Calculated properties

At the DD-PBE0 on HSE06 geometries level, a vacant In site in bixbyite indium sesquioxide in Ia-3 (charge +2, spin 3/2, on the In site with 6 O at a mean 2.19 Å, about C2 symmetry, nucleus: In with 6 O at 2.13 to 2.20 Å, 2.17 Å from the atom with the most spin, mean of 2 alike) (remark: a lower, rearranged state exists; the state is in doubt; the ground state is unsure) shows an e²Qq/h of ¹¹⁵In of -120 MHz and a net unpaired spin inside the atomic Voronoi polyhedron of -0.003 electrons.
According to PBEsol on HSE06 geometries, a Zn antisite on the In site in IGZO in P2/m (Ga and Zn ordered in rows, charge +1, spin 1, on the In site with 6 O at a mean 2.19 Å, about Cs symmetry, nucleus: In with 6 O at 2.14 to 2.22 Å, 2.19 Å from the atom with the most spin, mean of 2 alike) has an e²Qq/h of ¹¹⁵In of 186 MHz and a net unpaired spin inside the atomic Voronoi polyhedron of -0.003 electrons.